Simulation summary

Compound  Symmetry  Case  Method  Remark  Result
interstitial Mo in amorphous Na₂Si₂O₅  -  for q = 0, averaged over cells with only the lowest-energy site of each counted  DD-PBE0 on r²SCAN geometries  not checked against measurements; a learned potential made the glass; this method may prefer other sites  E_sol vs. isolated Mo atom -1.09 eV
hydroxylated α-cristobalite SiO₂(101) (single silanols, 4.9 OH/nm²)  -  band of the rock of CH3 bonded to O (2 modes per cell) at the reacting site after the step O-H* + Hf(MeCp)2Me(OMe) → O-Hf(MeCp)Me(OMe)* + MeCpH, A_cell = 1.6 nm²  rev-vdW-DF2  such values missed their lab check in r2SCAN+rVV10; the product may have lower forms  intensity-weighted mean harmonic frequency 1146 cm-1
As vacancy near the interface of In₀.₅Al₀.₅As strained in-plane to the In₀.₅Ga₀.₅As(001) lattice  -  3.7 angstroms inside the In₀.₅Ga₀.₅As from interface 1, at a site with 2 Ga and 2 In bonds  HSE06  one site in one model; shallow levels aren't counted  defect charge q stable over the whole In₀.₅Ga₀.₅As bandgap 1 e
molybdenite (MoS₂)  No. 194  P_S-Nb_Mo associate, 2H polytype, at the measured lattice, charge 0, atom: Nb with 5 S at 2.44 to 2.45 Å and 1 P at 2.46 Å, part of the defect  r2SCAN  -  ground-state Bader charge of Nb 1.58 e
reconstructed a-HfO₂ surface with F  -  recoil ejection of O from the surface, momentum imparted along the outward normal to O lying 2.49 Å below the uppermost atom and held to the surface by 2 O-Hf bonds, 1.19 nm² surface cell at 0 K  RPBE on r²SCAN geometries  not checked against measurements; a learned potential made the glass  energy required to fully detach neutral O without re-optimisation of any atomic positions 9.55 eV
a-HfO₂ on a-InGaZn₄O₇  -  Ga atom (bonded to 3 O at 1.76 to 1.80 Å; 1.8 Å from the defect's centre; 2.7 Å into the amorphous InGaZn4O7 from the interface) at an O vacancy (charge +2; 2.0 Å into the amorphous InGaZn4O7 from the interface) in a stack  PBEsol ΔSCF on HSE06 geometries  atoms' shifts narrowly missed their lab check; one small model of the interface; includes a wider rearrangement of the stack; atoms move off their sites  Ga 2p binding energy shift with respect to the same atom without the defect 0.80 eV; initial-state Ga 2p binding energy shift relative to the same atom in the defect-free structure 0.89 eV; core-hole screening contribution to the Ga 2p shift with respect to the same atom in the absence of the defect -0.09 eV
H-covered diamond(001)-2×1  -  neutral S atom on C's site, 1.01 nm² cell  r²SCAN+rVV10  a carrier lies partly on the slab's underside  S Bader charge, top atomic layer 0.37 e; Bader charge of the S atom (in the third atomic layer (between the dimer rows)) 0.49 e; Bader charge of the S atom (in the fourth atomic layer (between the dimer rows)) 0.55 e; Bader charge of the S atom (in the top atomic layer, without that site's H) 0.03 e
ordered Hf₀.₅Zr₀.₅O₂  No. 7  Si_Hf-N_O associate, polar orthorhombic phase, Hf and Zr in alternate (001) planes, charge 0, spin 1/2, on the O site with 2 Hf and 1 Zr at a mean 2.11 Å, about C1 symmetry, nucleus: O with 2 Zr at 2.11 to 2.34 Å and 2 Hf at 2.15 to 2.22 Å, 2.9 Å from the atom with the most spin  r²SCAN on HSE06 geometries  this charge is never the stable one  e²qQ/h for ¹⁷O -1.58 MHz; spin density integrated over the atom's Voronoi cell 0.017 electrons
amorphous Si3N4 with 4.3 F and 4.3 NH per nm²  -  band of the N-H stretch of hydrogen-bonded NH bonded to two Si (2 modes per cell), A_cell = 1.2 nm²  r²SCAN+rVV10  such values missed their lab check in r2SCAN+rVV10; one small patch, and a learned potential made the glass  harmonic frequency ω of the band's lowest-frequency mode 3507 cm-1; harmonic wave number of the uppermost mode in the band 3534 cm-1
CH₃CH₂OH(ads) → CH₃CHOH(ads) + H(ads) on Rh(111) at a PF₃ precoverage of 3.0 nm⁻²  -  lateral cell area: 1.01 nm²  harmonic transition-state theory on rev-vdW-DF2  this method missed its lab check on clean surfaces' barriers  log10 kf(200 °C) in s⁻¹ 7.6; log10 kf(300 °C) in s⁻¹ 8.5; log10 kf(400 °C) in s⁻¹ 9.2; log10 of the reverse rate coefficient in s⁻¹ per surface site at 300 °C, for unit coverages of the reacting species 6.5
amorphous ternary oxide containing gallium and zinc in a mole ratio of 1 to 2  -  O atom (bonded to 1 Ga and 3 Zn; 2.58 Å from the defect) at an O vacancy with one H 3.9 Å away (charge -1; as H on metal; the missing O was bonded to 4 Zn; the metals nearest to the vacant site are Zn at 1.6 Å, Zn at 1.8 Å, Zn at 1.9 Å, Zn at 2.1 Å and Zn at 2.9 Å)  r2SCAN  such values missed their lab check; a learned potential made the glass; it may ionize in a larger cell; metals trap two of the electrons, and in HSE06 such forms are almost never as stable as charge +1  ¹⁷O C_Q -3.30 MHz; ηQ 0.56
amorphous oxide with a metal composition of In:Ga:Zn = 2:1:3  -  Zn atom (bonded to 4 O; 2.87 Å from the defect) at an O vacancy holding two H (charge 0; as two H on metals; the missing O was bonded to 3 In and 1 Zn; nearest metals In at 2.0 Å, In at 2.1 Å, Zn at 2.5 Å, In at 2.6 Å and Zn at 3.2 Å)  HSE06 on r²SCAN geometries  such values missed their lab check; a learned potential made the glass; the sign means little, as η is near 1  C_Q (e²qQ/h) of ⁶⁷Zn 25.9 MHz
MoO₂Cl₂ adsorbed on CO-precovered Mo(110) with 10.7 CO per nm²  -  lateral cell area: 1.12 nm²  rev-vdW-DF2  it may split as it lands  net Bader charge of the adsorbate -1.26 e; work function shift upon adsorption 0.12 eV; upper end of the adsorbate's harmonic vibrational spectrum 584 cm-1
tetragonal ordered AlSb₀.₅As₀.₅  No. 115  Cl_As, chemically ordered alloy  DD-RSH-CAM  spin-orbit coupling matters here, and is left out  (2+/0) defect level above the top of the valence band 0.75 eV; (2+/0) defect level below the bottom of the conduction band 0.67 eV
one monolayer of PbSnSe₂ in the SnS structure type, oriented with Sn,Se above and Pb,Se below  -  optimized from a polar starting geometry  HSE06 on r²SCAN+rVV10 geometries  not checked against measurements  in-plane polarization P_2D 184 pC/m; out-of-plane electrostatic potential difference Δφ, vacuum above minus below -0.636 V; mean effective charge of a metal cation over its polar off-centre shift 4.9 e
otherwise H-passivated (111) surface of Si  -  band of the Si-Si stretch of SiH3 bonded to Si (mixed with the motion of the slab's own bonds; 2 modes per cell) at the reacting site after the step Si2H6(g) → SiH3* + SiH3* (at two neighbouring top atoms (bare Si and bare Si)), A_cell = 1.2 nm²  PBEsol  not checked against measurements; the product may have lower forms  out-of-plane IR intensity per cell 0.2 km/mol